compound; case; method; remark; result
Si0.5Ge0.5(100) surface with OH on the Si atom and H on the Ge atom of every dimer, on alternating sides of the dimer row; etch step (*GeH)(*Si)2Si(OH) + HF(g) + HF(g) → (*Si)2SiF(OH) + *GeH2 + HF(g) (HF breaking the Si-Ge dimer bond, with a second HF as the proton's relay), at the Si that starts bonded to O at 1.66, Si at 2.35, Si at 2.36 and Ge at 2.47 Å, whose 2.47 Å bond breaks, 1.22 nm² cell; HSE06-D3(BJ)//r2SCAN+rVV10; "not checked against measurements; one random arrangement of the alloy"; "total adsorption energy of the two co-adsorbed reactants (negative for exothermic adsorption) -1.33 eV; relative energy of the separated products (separated reactants = 0) -1.32 eV; ΔE on going from isolated reactants to isolated products at the preferred site among those tested -1.37 eV; energy of the adsorbed products relative to the separated reactants -1.72 eV; desorption energy of the gas-phase product 0.41 eV"
amorphous SiO2 with 4.1 OH per nm²; "etch step (*O)SiF3 + HCl(g) + NH3(g) → *OH + NH3(g) + SiClF3(g) (HCl breaking the last Si-O back bond, with NH3 as the proton's relay; once the site has reacted with 2 HF), at the Si that starts bonded to F at 1.56, F at 1.57, F at 1.57 and O at 1.60 Å, whose 1.60 Å bond breaks, 1.45 nm² cell"; HSE06-D3(BJ)//r2SCAN+rVV10 with a CCSD(T) cluster correction; "not checked against measurements; a proton is already shared or passed in the adsorbed state; one patch of a glass that a learned potential made; one site of one small amorphous model; the surface is metastable, as it has a lower form"; total adsorption energy of the two co-adsorbed reactants (negative for exothermic adsorption) -1.54 eV
amorphous Si2N2O with 1.7 NH2, 3.4 OH and 3.4 NH per nm²; etch step (*N)(*O)2Si(NH2) + HF(g) + HF(g) → (*N)(*O)2SiF + HF(g) + NH3(g) (HF replacing NH2, with a second HF as the proton's relay), at the Si that starts bonded to O at 1.63, O at 1.64, N at 1.71 and N at 1.72 Å, whose 1.71 Å bond breaks, 1.18 nm² cell; r2SCAN+rVV10; "not checked against measurements; one patch of a glass that a learned potential made; one site of one small amorphous model; the surface is metastable, as it has a lower form"; total adsorption energy of the two co-adsorbed reactants (negative for exothermic adsorption) -1.82 eV
β-Si3N4(0001) (NH2: 6.0/nm², NH: 6.0/nm²); "reaction N-GaMe2* + NH3 + NH3 → N-GaMe(NH2)* + CH4 + NH3 (co-reactant's ligand exchange; following N-H* + GaMe3 → N-GaMe2* + CH4; the grafted Ga is bonded to one N and one NH2 of the surface), 1.50 nm² cell"; HSE06-D3(BJ)//r2SCAN+rVV10; not checked against measurements; "E_coads of both molecules prior to reaction, negative for binding -0.85 eV; final-state energy with the by-product desorbed, referenced to the isolated reactants (best site found) -0.85 eV; ΔE (separated reactants → adsorbed products, before desorption) -0.89 eV"
Ge(100)-(2×1) bearing one H and one SH per dimer, with the SH groups lined up along one side of the row; etch step (*Ge)2(*GeH)Ge(SH) + HF(g) + H2O(g) → (*Ge)2(*GeH)GeF + H2O(g) + H2S(g) (HF replacing SH, with H2O as the proton's relay), at a site where one Ge atom starts bonded to S at 2.26, Ge at 2.45, Ge at 2.46, Ge at 2.50 Å, 1.28 nm² cell; HSE06-D3(BJ)//r2SCAN+rVV10; not checked against measurements; "total adsorption energy of both molecules before reaction, negative if bound -1.05 eV; ΔEr from isolated reactants to desorbed products 0.41 eV; energy of the separated products relative to the separated reactants, at the most favourable site found 0.34 eV; reaction energy before product desorption, relative to the separated reactants 0.02 eV; energy change on desorption of both gaseous products 0.39 eV"